First-principles data

PBEsol on HSE06 geometries predicts that the Al(Hf)–Ta(Hf) complex in o-hafnium oxide (Pca2_1) (charge +1, spin 1/2, about C1 symmetry, nucleus: Hf with 7 O at 2.01 to 2.33 Å, 2.33 Å from the atom with the most spin) (remark: the electron may be partly the host's own) has a net spin on the atom (in its Voronoi cell) of -0.005 electrons. r2SCAN on HSE06 geometries gives the As(Si)–B(C) complex in 4H-silicon carbide (4H polytype, charge +1, spin 1/2, on the quasi-cubic site of C and the quasi-cubic site of Si, about C1 symmetry, nucleus: C with 4 Si at 1.89 to 1.91 Å, 3.07 Å from the atom with the most spin, mean of 2 alike) (remark: probably depends on the cell's size) a net spin on the atom (in its Voronoi cell) of 0.091 electrons.